compound; symmetry; system; method; result; lab value
forsterite (Mg2SiO4); -; -; r2SCAN meta-GGA; E_form -3.09 eV atom⁻¹; formation enthalpy = -2174 kJ/mol (298 K)
Hf9N8Te8; R-3m, no. 166; (01-12) face; r2SCAN meta-GGA; surface energy per unit area 0.65 J/m²; -
Ta2NaN3; P6_3/mmc, no. 194; -; r2SCAN meta-GGA; mean atomic volume 11.8 A^3/atom; -
InBi8Ag7Cs16Br48; I4, no. 79; -; HSEsol; E_form -1.24 eV atom⁻¹; -
Fe4Ga; I4/m; -; r2SCAN meta-GGA; E_form -0.03 eV atom⁻¹; -
Zn2GaO5B; Pbam, no. 55; (201) face; r2SCAN meta-GGA; surface energy per unit area 0.91 J/m²; -
Li2BaO4; C2/c, no. 15; -; HSE06 hybrid DFT; computed VBM–CBM gap 4.77 eV; -
GaPd2O6; P4_2/mnm, no. 136; -; r2SCAN meta-GGA; "crystal density 6.72 g/cm³; energy relative to competing phases 78 meV atom⁻¹; cohesive energy of the solid 3.92 eV atom⁻¹; electronic DOS g(E_F) 0.30 per eV per atom"; -
SrSO4; Cmcm, no. 63; (100) face; r2SCAN meta-GGA; surface energy per unit area 0.34 J/m²; -
Sn3Th3Ba2C; P6_3/mcm, no. 193; -; r2SCAN meta-GGA; "crystal density 7.92 g/cm³; energy relative to competing phases 112 meV atom⁻¹; cohesive energy of the solid 4.95 eV atom⁻¹; electronic DOS g(E_F) 0.16 per eV per atom"; -
AcN; Fm-3m, no. 225; (100) face; r2SCAN+rVV10; surface energy per unit area 0.68 J/m²; -
Cr9S14; P6/m; -; r2SCAN meta-GGA; "shear modulus 23 GPa; E 56 GPa"; -
AlAu6Ta2; C2/m, no. 12; -; r2SCAN meta-GGA; mean atomic volume 17.0 A^3/atom; -
HfPb2O4; I4/mmm, no. 139; -; r2SCAN meta-GGA; bulk modulus K 45 GPa; -
CsTa2O5F; P41212; -; r2SCAN, with faces that a learned potential relaxed and DFT didn't; energy of formation of a 5 nm nanocrystal based on surface slabs optimised with an ML potential instead of DFT -3.020 eV atom⁻¹; -
Pd4LaBaGeSi3; P4/mmm, no. 123; (113) face; r2SCAN meta-GGA; workfunction 3.66 eV; -
Sn16In15AgO56; R-3, no. 148; -; r2SCAN meta-GGA; "crystal density 7.14 g/cm³; cohesive energy of the solid 4.56 eV atom⁻¹"; -
BiO2; C2/c, no. 15; -; G0W0 with spin-orbit coupling; computed VBM–CBM gap 2.52 eV; optical gap = 2.0 eV (monoclinic, powder, UV-Vis diffuse reflectance)
Th2SiC; P63/mmc; -; r2SCAN meta-GGA; E_form -0.35 eV atom⁻¹; -
Sn7Te8; P4/mmm, no. 123; -; r2SCAN+rVV10; "shear modulus 19 GPa; E 50 GPa"; -
CrB-type YSi; Cmcm; -; DFT (PBEsol); "crystal density 4.61 g/cm³; energy relative to competing phases -89 meV atom⁻¹; electronic DOS g(E_F) 0.53 per eV per atom"; density = 4.53 g/cm³ (X-ray)
AuTa3C2Sb; P2_1/m, no. 11; -; DFT (PBEsol); bulk modulus K 184 GPa; -
Cs2Te; Pnma, no. 62; -; DD-r2SCANH with spin-orbit coupling; DD-r²SCANH E_g(min. direct) − E_g(fundamental) 0.00 eV; -
Ga2PtZr; Cmcm, no. 63; -; r2SCAN meta-GGA; "crystal density 10.52 g/cm³; energy relative to competing phases 1 meV atom⁻¹; cohesive energy of the solid 5.12 eV atom⁻¹; electronic DOS g(E_F) 0.33 per eV per atom"; -
Mg2CuN2; I4/mmm, no. 139; -; r2SCAN+rVV10; net spin moment 0.00 Bohr magnetons per atom; -
CoSi4; P4/mmm, no. 123; -; r2SCAN meta-GGA; "crystal density 4.07 g/cm³; energy relative to competing phases 155 meV atom⁻¹; cohesive energy of the solid 4.77 eV atom⁻¹; electronic DOS g(E_F) 0.20 per eV per atom"; -
BeKAs; P6_3/mmc, no. 194; -; r2SCAN+rVV10; "crystal density 3.05 g/cm³; energy relative to competing phases 15 meV atom⁻¹; cohesive energy of the solid 3.16 eV atom⁻¹"; -
V2TiC2; P-3m1, no. 164; -; r2SCAN meta-GGA; "crystal density 5.38 g/cm³; cohesive energy of the solid 6.52 eV atom⁻¹; electronic DOS g(E_F) 0.63 per eV per atom"; -
BiGdO3; P4_2/m, no. 84; -; r2SCAN meta-GGA; "crystal density 7.63 g/cm³; energy relative to competing phases 44 meV atom⁻¹; cohesive energy of the solid 5.46 eV atom⁻¹"; -
Ti3VC4; Cmmm; -; r2SCAN meta-GGA; mean atomic volume 9.8 A^3/atom; -
Li2Ni2B; P4/mbm; -; DFT (PBEsol); net spin moment 0.00 Bohr magnetons per atom; -
Na2NbSi4O11; I4/m; -; r2SCAN meta-GGA; "crystal density 3.01 g/cm³; energy relative to competing phases 19 meV atom⁻¹; cohesive energy of the solid 6.08 eV atom⁻¹"; -